With rev-vdW-DF2, we obtain for Sc(cyclo[C(CH2)CHCHCHCH])(MeCp)2 adsorbed on Al/Sc-terminated Al3Sc(111) (remark: a bond is so stretched that an adsorbate may be little more than its pieces) a nearest surface Al distance from adsorbate Sc of 2.80 Å, a shortest Sc-Sc bond length at the adsorbate/surface interface of 3.56 Å, a nearest surface Al distance from adsorbate C of 2.10 Å, a nearest surface Sc distance from adsorbate C of 2.52 Å, a nearest surface Sc distance from adsorbate H of 2.26 Å and a maximum C–C bond distance in the adsorbate of 1.50 Å.